Simulation summary

[r²SCAN+U] Sr₂Cu₃O₄Br₂ [I4/mmm]: nearest-neighbour Cu–O distance = 1.94 Å, nearest-neighbour Sr–O distance = 2.60 Å, nearest-neighbour Sr–Br distance = 3.18 Å
[r²SCAN+rVV10] KZnPuTe₃ [Cmcm]: nearest-neighbour Zn–Te distance = 2.63 Å, nearest-neighbour Pu–Te distance = 3.13 Å, nearest-neighbour K–Te distance = 3.53 Å
[r²SCAN] Y₃CoPt [P2₁/c]: nearest-neighbour Co–Pt distance = 2.53 Å, nearest-neighbour Y–Co distance = 2.65 Å, nearest-neighbour Y–Pt distance = 2.88 Å
[r²SCAN+rVV10] Rb3Y3TiS8 [R-3m]: nearest-neighbour Ti–S distance = 2.50 Å, nearest-neighbour Y–S distance = 2.71 Å, nearest-neighbour Rb–S distance = 3.27 Å
[r²SCAN] AuSbSe [Pm]: nearest-neighbour Au–Se distance = 2.59 Å, nearest-neighbour Au–Sb distance = 2.65 Å
[r²SCAN] Gd₄N₂SeS₂ [C2/m]: nearest-neighbour Gd–N distance = 2.17 Å, nearest-neighbour Gd–S distance = 2.75 Å, nearest-neighbour Gd–Se distance = 2.91 Å
[r²SCAN+rVV10] BaBiTe2F [P4/nmm]: nearest-neighbour Ba–F distance = 2.66 Å, nearest-neighbour Bi–Te distance = 2.84 Å
[r²SCAN+rVV10] FrK₃Se₂ [Pmc2₁]: nearest-neighbour K–Se distance = 3.16 Å, nearest-neighbour Fr–Se distance = 3.59 Å
[r²SCAN] Pt2AgB [R-3m]: nearest-neighbour Pt–B distance = 2.15 Å, nearest-neighbour Pt–Ag distance = 2.86 Å
[r²SCAN] CaCuF₅ [P2₁/c]: nearest-neighbour Cu–F distance = 1.83 Å, nearest-neighbour Ca–F distance = 2.21 Å
[r²SCAN] Ti₃NbZn [C2/m]: shortest Zn–Zn distance = 2.55 Å, nearest-neighbour Ti–Zn distance = 2.68 Å, shortest Nb–Nb distance = 2.72 Å
[r²SCAN+rVV10] C₁₈H₁₇NO [P1̄]: nearest-neighbour C–H distance = 1.08 Å, nearest-neighbour C–O distance = 1.23 Å, shortest C–C distance = 1.34 Å, nearest-neighbour C–N distance = 1.37 Å